Simulation summary

Calculations on LaZn2Sb (space group P4/mmm) with HSE06 yield a volume of 24.2 Å³/atom.
With vdW-DF2, we obtain for Ir2CuZn (space group P4mm, no. 99) (uniaxial strain ε = -0.75% along [100]) a volume of 15.1 Å³/atom.